According to r2SCAN+rVV10, NaTeOF5 (space group P4/n) has a V/N of 14.3 A^3/atom. At the r2SCAN level, V4Ni12Cu3Ga (space group P21/m) shows a V/N of 11.1 A^3/atom. According to r2SCAN, KBa3Sn2TaO10 (space group P4/mmm) has a V/N of 14.8 A^3/atom. According to r2SCAN+rVV10, Al2Te5 (space group C2/c) has a V/N of 34.3 A^3/atom. At the HSEsol level, ordered Mg0.25Cd0.75Te (space group I-42m) shows a V/N of 33.8 A^3/atom. According to r2SCAN, InZr2AsS2 (space group P-3m1) has a V/N of 23.2 A^3/atom. At the rev-vdW-DF2 level, Ga2Se5 (space group C2/m) shows a V/N of 24.9 A^3/atom. According to r2SCAN+rVV10, Sc3Ru4Bi (space group Im-3m) has a V/N of 16.4 A^3/atom.